We ran HSE06 on a defect pair of F at an interstitial site and a B-on-C substitution (F_i–B_C) in 4H-SiC (4H polytype, charge +1, spin 1/2, on the quasi-cubic site of C, about Cs symmetry, nucleus: C with 4 Si at 1.87 to 1.92 Å, 3.15 Å from the atom with the most spin, mean of 2 alike) and found that its smallest-magnitude principal component of the carbon-13 HFC tensor is -0.61 MHz, its principal ¹³C hyperfine coupling constant of intermediate magnitude is -0.83 MHz, its ¹³C hyperfine tensor eigenvalue with the largest absolute value is 10.4 MHz and its core polarisation term of the ¹³C isotropic HFCC is -3.76 MHz.